Within r2SCAN ΔSCF, the complex formed by C on the S site and Re on the Mo site (CS–ReMo) in 2H-MoS2 [P6_3/mmc] (2H polytype, at the measured lattice, charge -1, atom: Mo with 1 C at 2.05 Å and 5 S at 2.41 to 2.42 Å, 2.1 Å from the defect) (remark: such values missed their lab check, which had only other elements) is found to have a Mo 3d binding energy shift with respect to the pristine bulk of -0.57 eV, a Mo 3d initial-state CLS vs. defect-free bulk of -0.61 eV and a screening contribution to the Mo 3d binding-energy shift with respect to the pristine crystal of 0.04 eV.